First-principles data

r²SCAN+SOC run on LaZr8 (space group I4/mmm), (001) surface, 6.8 Å film finished: DOS near E_F (about ±0.2 eV) = 1.723 states/eV per atom